First-principles data

formula	symmetry	functional	result
RbNa2CeCl6	R3	r²SCAN+U	mean Bader effective charge QB of Rb 0.88 e; mean Bader effective charge QB of Na 0.89 e; mean Bader effective charge QB of Ce 2.11 e; mean Bader effective charge QB of Cl -0.79 e
Y2ZrS5	Pnma	r²SCAN	me* (DOS) 0.89 m0; conduction band effective density of states Nc at room temperature 2.1e+19 cm^-3; CB1–CB2 separation 0.28 eV; effective mass of holes 0.73 m0; valence-band density-of-states effective mass 0.69 m0; 300 K effective density of valence-band states NV 1.4e+19 cm^-3